We ran r2SCAN meta-GGA on the (110) facet of Nb2VCN2 (space group I4/mmm, no. 139) (d_slab = 4.3 Å) and found that its avg. NN distance r_NN is 2.101 Å, its slab thickness d between the centres of the outermost atoms is 2.534 Å and its min. internuclear distance is 2.077 Å.
When the (11-20) facet of In2Al5 (space group R-3m, no. 166) (d_slab = 4.6 Å) is calculated with DFT (PBE), the avg. NN distance r_NN is 2.870 Å, the slab thickness d between the centres of the outermost atoms is 3.663 Å and the min. internuclear distance is 2.744 Å.
When the (10-11) facet of hexagonal close-packed Zn (d_slab = 8.3 Å) is calculated with DFT (PBE), the avg. NN distance r_NN is 2.622 Å, the slab thickness d between the centres of the outermost atoms is 7.027 Å and the min. internuclear distance is 2.620 Å.
We ran DFT-LDA on the (101) surface of Re2B (space group I4/mcm) (7.0 Å film) and found that its avg. NN distance r_NN is 2.237 Å, its slab thickness d between the centres of the outermost atoms is 5.472 Å and its min. internuclear distance is 2.191 Å.
We ran PBE+D3(BJ) on a two-dimensional (2D) nanosheet of W3S4Se2 (space group Cm, no. 8) (2 monolayers) and found that its avg. NN distance r_NN is 2.436 Å, its vertical height h between the lowest and highest atoms is 9.502 Å and its average spacing between adjacent layers is 6.185 Å.
We ran DFT (PBE) on the (11-20) facet of InGaAlAs3 (space group P3m1, no. 156) (d_slab = 8.3 Å) and found that its avg. NN distance r_NN is 2.502 Å, its slab thickness d between the centres of the outermost atoms is 7.158 Å and its min. internuclear distance is 2.465 Å.
We ran PBE+D3(BJ) on a sheet of BiSbI6 (space group R3) (3 layers) and found that its avg. NN distance r_NN is 3.043 Å, its vertical height h between the lowest and highest atoms is 17.34 Å and its average spacing between adjacent layers is 6.869 Å.
When the (110) facet of YInN2 (space group P4/mmm, no. 123) (d_slab = 4.8 Å) is calculated with DFT (PBEsol), the avg. NN distance r_NN is 2.268 Å, the slab thickness d between the centres of the outermost atoms is 2.443 Å and the min. internuclear distance is 2.249 Å.
We ran r2SCAN meta-GGA on the (110) surface of β-SrSi2 (space group I41/amd) (7.8 Å film) and found that its avg. NN distance r_NN is 2.605 Å, its slab thickness d between the centres of the outermost atoms is 6.393 Å and its min. internuclear distance is 2.296 Å.
When the (11-20) surface of MgCd2O3 (space group P3m1) (7.0 Å film) is calculated with DFT (PBE), the avg. NN distance r_NN is 2.038 Å, the slab thickness d between the centres of the outermost atoms is 5.538 Å and the min. internuclear distance is 1.894 Å.
We ran PBE+D3(BJ) on a two-dimensional (2D) nanosheet of ordered MoS0.5Se1.5 (space group C2/m, no. 12) (1-layer slab) and found that its avg. NN distance r_NN is 2.465 Å, its vertical height h between the lowest and highest atoms is 3.402 Å, its lattice constant a is 3.247 Å and its b is 5.620 Å.
When the (100) facet of monoclinic GaAlO3 (space group C2/m, no. 12) (d_slab = 11.7 Å) is calculated with DFT (PBEsol), the avg. NN distance r_NN is 1.846 Å, the slab thickness d between the centres of the outermost atoms is 9.863 Å and the min. internuclear distance is 1.811 Å.
When a two-dimensional (2D) nanosheet of Zn2PBr (space group P3m1, no. 156) (1-layer slab) is calculated with PBE+D3(BJ), the avg. NN distance r_NN is 2.369 Å, the vertical height h between the lowest and highest atoms is 3.687 Å and the lattice constant a is 3.976 Å.
We ran DFT (PBEsol) on the (110) facet of CsCl-type MgAu (d_slab = 9.2 Å) and found that its avg. NN distance r_NN is 2.784 Å, its slab thickness d between the centres of the outermost atoms is 6.984 Å and its min. internuclear distance is 2.751 Å.
We ran DFT (PBE) on the (11-20) facet of LaY (space group R3m, no. 160) (d_slab = 5.5 Å) and found that its avg. NN distance r_NN is 3.486 Å, its slab thickness d between the centres of the outermost atoms is 3.756 Å and its min. internuclear distance is 3.396 Å.
We ran r2SCAN meta-GGA on the (100) facet of Ga2AlAs3 (space group Imm2, no. 44) (d_slab = 4.0 Å) and found that its avg. NN distance r_NN is 2.385 Å, its slab thickness d between the centres of the outermost atoms is 2.475 Å and its min. internuclear distance is 2.383 Å.
When the (100) facet of MnFeGe4 (space group I422, no. 97) (d_slab = 5.8 Å) is calculated with DFT (PBEsol), the avg. NN distance r_NN is 2.412 Å, the slab thickness d between the centres of the outermost atoms is 4.279 Å and the min. internuclear distance is 2.394 Å.
We ran DFT (PBE) on the (0001) facet of Na3As-type Rb3As (space group P63/mmc, no. 194) (d_slab = 5.4 Å) and found that its avg. NN distance r_NN is 3.711 Å, its slab thickness d between the centres of the outermost atoms is 3.857 Å and its min. internuclear distance is 3.565 Å.
When the (010) facet of InGa2PSb2 (space group Imm2, no. 44) (d_slab = 8.6 Å) is calculated with DFT (PBEsol), the avg. NN distance r_NN is 2.555 Å, the slab thickness d between the centres of the outermost atoms is 7.193 Å and the min. internuclear distance is 2.438 Å.
We ran rev-vdW-DF2 on a two-dimensional (2D) nanosheet of CoNiAsI (space group P3m1, no. 156) (2 monolayers) and found that its avg. NN distance r_NN is 2.334 Å, its vertical height h between the lowest and highest atoms is 10.02 Å and its average spacing between adjacent layers is 6.570 Å.
We ran DFT (PBE) on the (10-11) facet of NiAl4 (space group R-3m, no. 166) (d_slab = 9.8 Å) and found that its avg. NN distance r_NN is 2.511 Å, its slab thickness d between the centres of the outermost atoms is 8.754 Å and its min. internuclear distance is 2.379 Å.
We ran DFT-LDA on the (11-20) facet of ordered AlP0.5As0.5 (space group P3m1, no. 156) (d_slab = 3.9 Å) and found that its avg. NN distance r_NN is 2.315 Å, its slab thickness d between the centres of the outermost atoms is 2.515 Å and its min. internuclear distance is 2.286 Å.
When a two-dimensional (2D) nanosheet of CuCl (space group P42/ncm, no. 138) (3 monolayers) is calculated with PBE+D3(BJ), the avg. NN distance r_NN is 2.165 Å, the vertical height h between the lowest and highest atoms is 14.90 Å and the average spacing between adjacent layers is 5.755 Å.
We ran DFT (PBE) on the (11-20) facet of GaTaC2 (space group R3m, no. 160) (d_slab = 6.9 Å) and found that its avg. NN distance r_NN is 1.997 Å, its slab thickness d between the centres of the outermost atoms is 5.324 Å and its min. internuclear distance is 1.941 Å.